DFT results

At the r2SCAN on HSE06 geometries level, the Ti-Li pair (TiAl–LiAl) in wurtzite aluminum nitride [P63mc, No. 186] (charge -2, spin 1/2, about Cs symmetry, nucleus: Al with 4 N at 1.83 to 1.90 Å, 2.95 Å from the atom with the most spin, mean of 2 alike) (remark: the isotropic part lacks core polarization) shows a ²⁷Al Fermi contact coupling A_iso of 14.0 MHz and a b(²⁷Al) = (A∥ − A_iso)/2 of 0.52 MHz.
According to HSE06, the F-Cl pair (FO–ClO) in corundum (alumina) (charge -1, spin 1/2, about C1 symmetry, nucleus: Al with 5 O at 1.83 to 2.23 Å, 2.44 Å from the atom with the most spin) (remark: this charge is never the stable one; the isotropic part lacks core polarization) has a ²⁷Al Fermi contact coupling A_iso of 798 MHz and a b(²⁷Al) = (A∥ − A_iso)/2 of 27.7 MHz.